| Formula | Symmetry | Method | Remark | Result |
|---|---|---|---|---|
| huntite-type LaFe3(BO3)4 | - | r2SCAN+U | without scattering by spins | lattice thermal conductivity along the a axis at 600 K from the Boltzmann transport equation with r2SCAN+U 2.40 W/m-K; b-axis κL at 600 K from the phonon BTE with r2SCAN+U 2.40 W/m-K; κph ∥ c (600 K, BTE, r2SCAN with Hubbard U) 2.09 W/m-K; phonon thermal conductivity κph in the direction where it is highest, from the Boltzmann equation with r2SCAN+U at 600 K 2.40 W/m-K; directionally averaged isotopically pure lattice thermal conductivity κ_lat at 600 K from the Boltzmann transport equation with r²SCAN+U 2.32 W/m-K |
| GaCrO3 | C2/c | r2SCAN+U | without scattering by spins | lattice thermal conductivity along the a axis at 600 K from the Boltzmann transport equation with r2SCAN+U 9.75 W/m-K; b-axis κL at 600 K from the phonon BTE with r2SCAN+U 12.27 W/m-K; κph ∥ c (600 K, BTE, r2SCAN with Hubbard U) 16.04 W/m-K; phonon thermal conductivity κph in the direction where it is highest, from the Boltzmann equation with r2SCAN+U at 600 K 16.18 W/m-K; directionally averaged isotopically pure lattice thermal conductivity κ_lat at 600 K from the Boltzmann transport equation with r²SCAN+U 12.81 W/m-K |
| MgTi2O5 | C2/c | r2SCAN+U | - | lattice thermal conductivity along the a axis at 600 K from the Boltzmann transport equation with r2SCAN+U 4.12 W/m-K; b-axis κL at 600 K from the phonon BTE with r2SCAN+U 3.91 W/m-K; κph ∥ c (600 K, BTE, r2SCAN with Hubbard U) 4.69 W/m-K; phonon thermal conductivity κph in the direction where it is highest, from the Boltzmann equation with r2SCAN+U at 600 K 4.69 W/m-K; phonon mean free path at 50% cumulative lattice thermal conductivity at 600 K (BTE, r2SCAN+U) 13.5 nm; directionally averaged isotopically pure lattice thermal conductivity κ_lat at 600 K from the Boltzmann transport equation with r²SCAN+U 4.22 W/m-K |